Calculated properties

At the HSE06 level, the (001) surface plane of tetragonal O1 Zr2 (#136) (8.1 Å film) (remark: doubtful: it includes the strain energy of another functional's geometry) shows a surface formation energy of 1.88 J m-2.
According to HSE06, the (010) surface plane of monoclinic Co1 Ge1 Sc2 Si1 (#12) (7.8 Å film) (remark: doubtful: it includes the strain energy of another functional's geometry) has a surface formation energy of 2.11 J m-2.
According to r²SCAN, the (110) surface plane of tetragonal C5 Ta2 V1 W2 (#139) (6.5 Å film) has a surface formation energy of 1.44 J m-2.
According to LDA, the (11-20) surface plane of rhombohedral Al1 C1 O1 Y1 (#166) (6.9 Å film) (remark: doubtful: it includes the strain energy of another functional's geometry) has a surface formation energy of 1.98 J m-2.
According to r²SCAN, the (101) surface plane of tetragonal Ca1 Rh1 Si1 (#129) (14.0 Å film) has a surface formation energy of 1.27 J m-2.
According to HSEsol, the (010) surface plane of orthorhombic Ca3 Ga2 Ge2 (#71) (11.1 Å film) (remark: doubtful: it includes the strain energy of another functional's geometry) has a surface formation energy of 1.07 J m-2.
According to PBEsol, the (110) surface of Rb2PtH6 (Fm-3m) (11.9 Å film) has a surface formation energy of 0.20 J m-2.
According to BEEF-vdW, the (11-20) surface plane of rhombohedral In1 S1 Ti2 (#160) (10.0 Å film) (remark: doubtful: it includes the strain energy of another functional's geometry) has a surface formation energy of 1.23 J m-2.
According to PBEsol, the (001) surface plane of orthorhombic Ge2 Ni1 Sr1 (#63) (6.3 Å film) has a surface formation energy of 1.07 J m-2.
According to HSE06, the (110) surface of Ca4Mg (P-421c) (19.9 Å film) (remark: doubtful: it includes the strain energy of another functional's geometry) has a surface formation energy of 0.44 J m-2.
At the EAM (force field) level, the (001) surface plane of cubic Pt12 W1 (#204) (7.4 Å film) shows a surface formation energy of 2.39 J m-2.
According to HSEsol, the (100) surface plane of orthorhombic Al2 Mo1 Ti1 (#44) (12.2 Å film) (remark: doubtful: it includes the strain energy of another functional's geometry) has a surface formation energy of 2.38 J m-2.
According to r²SCAN, the (001) surface plane of monoclinic Cs2 Po5 (#12) (15.9 Å film) has a surface formation energy of 0.17 J m-2.
At the BLYP level, the (110) surface of ScPt2In (Fm-3m) (4.6 Å film) (remark: doubtful: it includes the strain energy of another functional's geometry) shows a surface formation energy of 0.68 J m-2.
At the r2SCAN+SOC level, the (100) surface plane of tetragonal Ga2 Y1 Zn2 (#129) (4.1 Å film) (remark: doubtful: it includes the strain energy of another functional's geometry) shows a surface formation energy of 1.16 J m-2.
At the r²SCAN level, the (110) surface plane of tetragonal Al5 Co3 Ni2 (#123) (8.0 Å film) shows a surface formation energy of 2.18 J m-2.
According to HSE06, the (110) surface plane of tetragonal Fe1 Mn4 Ta5 (#123) (8.6 Å film) (remark: doubtful: it includes the strain energy of another functional's geometry) has a surface formation energy of 2.39 J m-2.
According to LDA, the (11-20) surface plane of rhombohedral Cu2 Ge2 Mg2 Y1 (#166) (4.2 Å film) (remark: doubtful: it includes the strain energy of another functional's geometry) has a surface formation energy of 1.09 J m-2.
At the r²SCAN level, the (110) surface plane of tetragonal Al4 Ga1 Pt1 (#141) (6.3 Å film) shows a surface formation energy of 1.33 J m-2.
At the HSE06 level, the (100) surface of CoNi3Al3 (Imm2) (4.0 Å film) (remark: doubtful: it includes the strain energy of another functional's geometry) shows a surface formation energy of 1.88 J m-2.
At the LDA level, the (100) surface plane of monoclinic Co1 Ni1 Si2 (#4) (13.2 Å film) (remark: doubtful: it includes the strain energy of another functional's geometry) shows a surface formation energy of 2.51 J m-2.
According to MACE-MPA-0 (machine-learned potential), the (110) surface of ScTiCo2 (Fm-3m) (8.5 Å film) has a surface formation energy of 1.67 J m-2.
According to PET-OMat-S (machine-learned potential), the (110) surface of TaW5 (C2/m) (12.0 Å film) has a surface formation energy of 3.54 J m-2.
According to r²SCAN, the (010) surface of CuHgO2 (C2/m) (6.0 Å film) has a surface formation energy of 1.42 J m-2.
According to PBEsol, the (110) surface of MgHf3N (Cmcm) (9.4 Å film) has a surface formation energy of 2.26 J m-2.
At the PET-OMAD-S (machine-learned potential) level, the (111) surface plane of cubic Sb1 Ti3 (#221) (7.1 Å film) shows a surface formation energy of 1.43 J m-2.
At the LDA level, the (110) surface plane of orthorhombic Au1 Mg3 Pd1 (#63) (9.0 Å film) (remark: doubtful: it includes the strain energy of another functional's geometry) shows a surface formation energy of 1.33 J m-2.
At the SevenNet-l3i5 (machine-learned potential) level, the (110) surface of Ca4YIn5 (P4/mmm) (5.4 Å film) shows a surface formation energy of 0.48 J m-2.
At the HSE06 level, the (110) surface of Zr2ZnIn (P4/mmm) (4.3 Å film) (remark: doubtful: it includes the strain energy of another functional's geometry) shows a surface formation energy of 1.49 J m-2.
At the rev-vdW-DF2 level, the (11-20) surface plane of hexagonal Ge1 Mo1 Ru1 (#187) (10.5 Å film) (remark: doubtful: it includes the strain energy of another functional's geometry) shows a surface formation energy of 2.38 J m-2.
At the HSE06 level, the (11-20) surface of Au2GeSb (R-3m) (7.9 Å film) (remark: doubtful: it includes the strain energy of another functional's geometry) shows a surface formation energy of 0.53 J m-2.
At the PBEsol level, the (001) surface of Zr2Zn3 (Cmcm) (4.2 Å film) shows a surface formation energy of 1.63 J m-2.